Computed values

At the r2SCAN-D4//ωB97X-D3(BJ) level, the gas-phase dissociation AuMe → Au + CH3 (remark: not checked against measurements) shows a bond dissociation energy at 0 K of 2.71 eV.
According to harmonic transition-state theory on r2SCAN+rVV10//rev-vdW-DF2, the reaction SiCl* → Cl* + Si* on Si/Ti-terminated C54-TiSi2(131) (axes a < b < c) (remark: the same calculation in rev-vdW-DF2 missed its lab check on barriers; the saddle is mainly another motion than the bond's breaking) has a log10 of the forward rate constant in s⁻¹ (200 °C) of 12.0, a log10 of the forward rate constant in s⁻¹ (300 °C) of 12.0, a log10 of the forward rate constant in s⁻¹ (400 °C) of 12.0 and a log10 of the backward rate constant in s⁻¹ (300 °C, per site at unit coverages) of 3.3.
At the RPBE level, molybdenum at the Σ5 (310)[001] symmetric tilt grain boundary in fcc copper (area per solute atom of 0.81 nm²) (remark: only its sign in r2SCAN was checked against measurements) shows a Rice-Wang change in the work of separation per solute atom (negative if embrittling) (solute left where the cleavage finds it) of 1.22 eV.
According to HSE, the Si self-interstitial (Si$_{\mathrm{i}}$) in zinc-blende SiGe (an ordered alloy, charge -1, spin 1/2, about C1 symmetry, nucleus: Si with 3 Ge at 2.34 to 2.56 Å and 1 Si at 2.46 Å, part of the defect, 2.55 Å from the atom with the most spin) (remark: the state is in doubt; probably depends on the cell's size; the isotropic part lacks core polarization) has a principal ²⁹Si hyperfine value (smallest in size) of 3.21 MHz, a principal ²⁹Si hyperfine value (middle in size) of 4.14 MHz and a principal ²⁹Si hyperfine value (largest in size) of -53.4 MHz.